formula; space group; theory; ⟨d⟩ from the B site to its 8 NNs [angstrom]
GaBSb2; C2/m; GGA-PBE; 2.771